First-principles data

Calculations on PbS2 [Pnma] with PBEsol yield a V/N of 26.0 Å³/atom.

With HSE06, we obtain for tetragonal Br2GeI2Rb2 [I4/mmm] ((001) biaxial strain, ε = -2%) a V/N of 39.3 Å³/atom.

With r2SCAN, we obtain for Zr6Co4Si3Ge3 [Amm2] a V/N of 15.9 Å³/atom.

Calculations on tetragonal FNa3O4Se [I4/mcm] with LDA yield a V/N of 12.1 Å³/atom.